First-principles data

Task: estimate the PBEsol result for HgMg₂Zn₂SeTe₄ (space group #8).
Answer: mixing energy relative to HgZn₄SeTe₄ and HgMg₄SeTe₄ in the R3m structure 10.04 meV atom⁻¹